DFT results

## BaBSe3 (space group P21/c, monoclinic)
r2SCAN+rVV10 results
EFG tensor eigenvalue Vzz for Ba: 5.33 ×10²¹ V/m²
asymmetry parameter of the electric field gradient at Ba: 0.35
size of the Ba NMR quadrupolar coupling CQ: 30.4 MHz
highest NQR transition frequency for Ba: 15.5 MHz
EFG tensor eigenvalue Vzz for B: 2.18 ×10²¹ V/m²
asymmetry parameter of the electric field gradient at B: 0.49

## Ti4AuC2 (space group Cmcm, orthorhombic)
DFT-r2SCAN results
avg. Bader charge (Ti): 1.49 e
avg. Bader charge (Au): -1.89 e
avg. Bader charge (C): -2.05 e

## Tl4AgSn3Br12 (space group Im-3m)
r2SCAN+rVV10 results
volume: 34.6 Å3/atom

## Mg4NiGa (space group C2/c, monoclinic)
DFT-r2SCAN results
R(450 nm): 70 %
R(550 nm): 69 %
R(633 nm): 70 %
R(650 nm): 70 %

## Y2RhAgC (space group P4/mmm)
DFT-r2SCAN results
nearest-neighbour bond length d(Rh–C): 1.93 Å
nearest-neighbour bond length d(Y–C): 2.50 Å
nearest-neighbour bond length d(Y–Ag): 3.16 Å

## C6H12O6 (space group P-1, triclinic)
r2SCAN+rVV10 results
E_f: -0.61 eV atom⁻¹

## LaHf2Zn9 (space group R-3m, rhombohedral)
DFT-r2SCAN results
remark: metallic, and in good metals electrons carry most of the heat
bulk-to-shear modulus ratio: 1.77
longitudinal sound velocity: 4.46 km s⁻¹
transverse wave speed cT: 2.53 km s⁻¹
average speed of sound: 2.81 km s⁻¹
Debye temperature θD: 327 K
minimum lattice thermal conductivity: 0.81 W m-1 K-1

## NaAg2PtBr8 (space group P2/m)
r2SCAN+rVV10 results
avg. Bader charge (Na): 0.87 e
avg. Bader charge (Ag): 0.58 e
avg. Bader charge (Pt): 0.66 e
avg. Bader charge (Br): -0.34 e

## GeNb2O6 (space group R3m)
DFT-r2SCAN results
avg. Bader charge (Ge): 1.39 e
avg. Bader charge (Nb): 2.87 e
avg. Bader charge (O): -1.19 e

## C5H6Cl3GeN (space group P21/c)
r2SCAN+rVV10 results
per-atom electron population of the occupied N(2p) states: 3.4
normalized first moment of the occupied N 2p projected density of states about the VBM: -7.51 eV
per-atom electron population of the occupied H(1s) states: 0.6
normalized first moment of the occupied H 1s projected density of states about the VBM: -6.75 eV
per-atom electron population of the occupied Ge(4s) states: 1.8
normalized first moment of the occupied Ge 4s projected density of states about the VBM: -5.46 eV

## La2Pt8Si (space group Amm2)
DFT-r2SCAN results
average atomic basin volume of lanthanum from Bader analysis: 19.8 Å^3
average atomic basin volume of platinum from Bader analysis: 19.8 Å^3
average atomic basin volume of silicon from Bader analysis: 8.3 Å^3

## Ca2Zn3Ga4Sn (space group P-4m2, tetragonal)
DFT-r2SCAN results
CIELAB lightness L*: 81
CIELAB a* (+ red, − green): 0.00
CIE b*: -4
CIELAB chroma C*: 4